Computed values

compound, system, functional, remark, "defect diffusivity at 100 °C in charge state +1, as log10(D in cm²/s)", "defect diffusivity at 200 °C in charge state +1, as log10(D in cm²/s)", "defect diffusivity at 300 °C in charge state +1, as log10(D in cm²/s)", "defect diffusivity at 400 °C in charge state +1, as log10(D in cm²/s)"
interstitial H in amorphous InGaZnO4 of low density (5.24 g/cm³), 168-atom sample no. 2, r²SCAN + transition-state theory, "a learned potential made the glass; the activation energy is too high, to judge by measurements", -15.6, -12.9, -11.1, -9.9
interstitial hydrogen in amorphous In2O3, 180-atom sample no. 7, r²SCAN + transition-state theory, "a learned potential made the glass; the activation energy is too high, to judge by measurements", -21.4, -17.1, -14.3, -12.3
hydrogen interstitial (H_i) in a-In-Ga-Zn-O with In:Ga:Zn = 1:1:4, mean over samples, HSE06 + transition-state theory with r²SCAN prefactors, "a learned potential made the glass; the activation energy is too high, to judge by measurements", -16.9, -13.5, -11.4, -9.9
"H_i defect in amorphous In-Zn oxide, cation ratio In:Zn = 1:2", 156-atom sample no. 6, HSE06 (relaxed in HSE06) + transition-state theory with r²SCAN prefactors, "a learned potential made the glass; the activation energy is too high, to judge by measurements", -17.5, -13.9, -11.6, -9.9